DFT results

compound, space group, functional, remark, energy of mixing from KCO and RbCO in the I4/mmm structure [meV/atom]
KRb3C4O4, Amm2, DFT (PBEsol), doubtful: the cell and its end members may not have kept one structure, 4.184